| crystal | symmetry | functional | result | expt. |
|---|---|---|---|---|
| orthorhombic GdAlO$_3$ | - | PBE | density 7.24 g/cm³; energy above competing phases 8 meV/atom; cohesive energy 6.55 eV/atom | density 7.44 g/cm³ (perovskite, from unit-cell volume) |
| ErFeSi | #129 | PBE | volume 17.3 Å³/atom | - |